* an As dangling bond (backed by two Ga and one As) near the interface of Al2O3 on As-terminated GaAs(001), 1.6 Å into the GaAs from interface 2, the lower As-terminated (001) face of GaAs against Al2O3, total charge +1, reaction: As-H + H in a bond of the channel → bare As + H2: DFT (r2SCAN) (remark: one path at one site in one model; a route with other bond changes is lower; the bonds that change differ from those named; an end point may not be fully relaxed; not checked against measurements) activation barrier in the forward direction 1.96 eV
* interfacial Ge dangling bond (Si₂Ge back-bonds) at SiO2 on unstrained Si0.5Ge0.5(001), 0.5 Å into the Si0.5Ge0.5 from interface 2, total charge 0, reaction: Ge-H + H′2 → Ge-H′ + HH′: hybrid DFT (HSE06) (remark: one path at one site in one model; this method missed its lab check) activation barrier in the forward direction 2.20 eV, reverse reaction barrier 2.20 eV, ΔE = E_final − E_initial 0.00 eV